crystal; symmetry; case; functional; result
MgCuP; P-62m; (10-10) surface, 16.3 Å film; r2SCAN meta-GGA; "mean distance to the nearest neighbour 2.444 Å; distance between the film's outermost nuclei 15.18 Å; shortest distance between two atoms 2.332 Å"
Ni6SnGeSe8; Imm2; -; r2SCAN meta-GGA; calculated band gap 0.0 eV
Sr2ZnAl3; Cm; (010) surface plane, 7.0 Å film; HSE06 hybrid DFT; calculated band gap 0.0 eV
Na4InBr5; I4/m; (100) surface plane, 19.2 Å film; DFT-LDA; ionization potential 4.7 eV